Simulation summary

formula  symmetry  theory  result
indium oxide hydroxide  P213  r2SCAN  stiffness coefficient c11 262 GPa; stiffness coefficient c12 102 GPa; stiffness coefficient c44 73.9 GPa
NbFeCoZn  F-43m  r2SCAN  atomic volume 13.2 Å³/atom
BiCuO3  P21/c  r2SCAN  CB effective mass m_e* at 2° from the a* direction 1.1 m_e; effective mass of electrons along the crystallographic b axis 2.4 m_e; effective electron mass at 2° to the c direction 3.3 m_e
Sn(PO4)(OH)  P-1  r2SCAN  atomic volume 11.6 Å³/atom
Fr2RaNb2O7  C2/m  r2SCAN  energy above hull (E_hull) 13 meV per atom; calculated density 7.55 g/cm³; SOC-corrected formation energy -2.751 eV per atom
PmSCl  P21/c  r2SCAN+rVV10  Pm 5d PDOS per atom integrated over occupied states 1.7; S 3p PDOS per atom integrated over occupied states 4.7; occupied S 3p band centre relative to the VBM -1.46 eV; Cl 3p PDOS per atom integrated over occupied states 5.4; occupied Cl 3p band centre relative to the VBM -3.04 eV
C4H8N6  P21/c  r2SCAN+rVV10 shifted to the HSE06 gap  long-wavelength index of refraction 1.72; ε_∞ 2.97; refractive index at a wavelength of 589 nm 1.76; long-wavelength birefringence 0.255; optical anisotropy Δn (589 nm) 0.289; Abbe number (ν_d) 25
Fr2AgSbCl6  Fm-3m  r2SCAN + SOC  VB spin splitting 0.00 meV; valence-band spin-splitting strength α_v 0.00 eV Å; spin splitting of the conduction band 0.00 meV; SOC-induced spin-splitting parameter α (conduction band) 0.00 eV Å